tetragonal Cu9LaSi4 [I4/mcm, No. 140] was studied in r2SCAN meta-GGA, where its unscreened plasma energy of free electrons equals 2.97 eV, its least unscreened plasma energy over polarisations equals 2.69 eV, its lowest plasmon equals 15.99 eV, its sunlight absorbed by an opaque piece equals 42 %, its daylight through a 10 nm film equals 18 % and its width of hyperbolic range equals 0.00 eV.
Within r2SCAN meta-GGA, tetragonal Ni4La3P4O2 [I4/mmm, No. 139] is found to have a unscreened plasma energy of free electrons of 3.70 eV, a least unscreened plasma energy over polarisations of 0.32 eV, a lowest plasmon of 15.60 eV, a sunlight absorbed by an opaque piece of 51 %, a daylight through a 10 nm film of 52 % and a width of hyperbolic range of 0.46 eV.